tetragonal CsCu2P (I41/amd), under 1 GPa; GGA-PBEsol (remark: doubtful); hole effective mass mh* harmonically averaged over directions 0.754 mₑ
RbLiZnTe2 (I-4m2), on the lattice of KLiZnTe2; r²SCAN (remark: doubtful); hole effective mass mh* harmonically averaged over directions 0.828 mₑ
rhombohedral Sc3Y2Ga2N7 (R3m), -2.4% equibiaxial strain in (0001); r²SCAN; hole effective mass mh* harmonically averaged over directions 0.590 mₑ; elastic strain energy 20.68 meV atom⁻¹; average in-plane stress (tensile positive) -11.96 GPa
trigonal BeZn2Se2Te (P3m1), +1.5% equibiaxial strain in (10-10); r²SCAN; hole effective mass mh* harmonically averaged over directions 0.332 mₑ; elastic strain energy 3.749 meV atom⁻¹; average in-plane stress (tensile positive) 1.790 GPa